Calculated properties

[r2SCAN+rVV10] (101)-oriented alpha-cristobalite SiO2 with 4.9 Q3 Si-OH surface sites per nm², band of the symmetric C-H stretch of CH3 bonded to N (2 modes per cell) at the reacting site after the step O-Hf(C5H5)(NMe2)2* → O-HfH(C5H5)(NMe2)* + MeN=CH2 (earlier: HfCp(NMe2)3 binds at O-H and loses NMe2 as HNMe2), 1.6 nm² cell (remark: the product may have lower forms): average length of the stretching bonds = 1.099 Å, longitudinal Cartesian force constant between the bonded atoms = 28.1 eV/Å²
[PBEsol on rescaled r2SCAN geometries] Mo (space group Im-3m, no. 229), free-standing 3.94 nm thick (100) film, 25 atomic layers: Fermi-level DOS per atom = 0.627 states/(eV atom)